With ωB97X-D3(BJ), we obtain for the reactant complex of the gas-phase oxidative addition RhCl(PF3) + HI → RhHClI(PF3) (triplet) a length of the I–H bond that is cleaved in the reaction of 1.61 Å, a MBO(I–H) for the bond broken during the reaction of 0.95, a r(Rh–I) for the bond made in the reaction of 2.77 Å, a Mayer bond order of the Rh–I bond formed in the reaction of 0.47, a r(Rh–H) for the bond made in the reaction of 3.14 Å and a Mayer bond order of the Rh–H bond formed in the reaction of 0.00.